First-principles data

[r2SCAN ΔSCF on r2SCAN+rVV10 geometries] clean β-Si3N4(10-10) slab, surface Si atom (bonded to 3 N; 0.1 Å below the adsorbate-free surface's top heavy atom; one of 2 alike) beside intact adsorbed CO, adsorbed at a surface density of 0.76 × 10¹⁴ per cm² (remark: its lab check passed, but had no case like this; a bond of the surface opens; less sure, as electrons probably drifted into a level that the hole pulls down): core-level Si 2p3/2 binding energy (from the vacuum level of the adsorbate-free surface, calibrated to one measured line) = 107.73 eV, core-level Si 2p3/2 binding-energy shift (relative to the substrate's own line) = 0.34 eV, final-state (screening) part of the Si 2p3/2 shift (relative to the substrate's own line) = -0.16 eV